First-principles data

Within PBEsol on HSE06 geometries, Be on Ga's site next to a vacancy of Ga in wurtzite GaN (P63mc) (charge -1, spin 3/2, about C1 symmetry, nucleus: Ga with 4 N at 1.93 to 1.96 Å, 1.93 Å from the atom with the most spin) is found to have a CQ(⁶⁹Ga) of -13.4 MHz and a site spin magnetisation (Voronoi-cell integration) of -0.001 electrons.